| Crystal | System | Functional | Remark | sum of C atomic spin populations [electrons] | sum of F atomic spin populations [electrons] | sum of Si atomic spin populations [electrons] |
|---|---|---|---|---|---|---|
| 4H-SiC | fluorine-fluorine pair (F_{C}–Fᵢ), 4H, quasi-cubic C site, q = +1, S = 1/2, approx. C1 symmetry | PBEsol on HSE06 geometries | probably depends on the cell's size | 0.24 | 0.06 | 0.70 |